First-principles data

Calculations on an O atom (neighbours Ga at 1.81 Å (which has 4 O), Zn at 1.91 Å (4 O), Zn at 1.93 Å (4 O); 3.76 Å from the defect) at an O vacancy (charge 0; the missing O was bonded to 2 Ga and 1 Zn; nearest metals Ga at 1.6 Å, Ga at 1.6 Å, Zn at 2.9 Å, Zn at 3.4 Å and Zn at 3.4 Å) in non-crystalline Ga-Zn oxide of metal composition Ga:Zn = 1:2 (1 eV smearing, energy calibration from the experimental ZnO peak position) with LAK with a full core hole on r2SCAN geometries (remark: not checked against measurements; a learned potential made the glass; includes a lasting rearrangement of the glass) yield an O K-edge XAS peak cross-section (1st of 3 peaks) of 1.00 Mb, a maximum cross-section σ_max of O K-edge absorption peak 2 of 3 of 1.18 Mb and an oxygen K-edge X-ray absorption cross section at peak 3 of 3 of 0.42 Mb.
With r2SCAN with a full core hole, we obtain for an O atom (of a hydroxyl; neighbours In at 2.19 Å (which has 6 O), In at 2.34 Å (6 O), In at 2.49 Å (6 O); H at 0.979 Å; 0.98 Å from the defect) at interstitial H (charge +1; as a hydroxyl; nearest metals In at 2.5 Å, In at 2.7 Å, In at 2.7 Å, In at 2.8 Å and In at 2.9 Å) in non-crystalline In-Ga oxide of metal composition In:Ga = 2:1 (1 eV smearing, energy calibration from the experimental ZnO peak position) (remark: not checked against measurements; a learned potential made the glass) an O K-edge XAS peak cross-section (1st of 3 peaks) of 0.84 Mb, a maximum cross-section σ_max of O K-edge absorption peak 2 of 3 of 0.94 Mb and an oxygen K-edge X-ray absorption cross section at peak 3 of 3 of 1.07 Mb.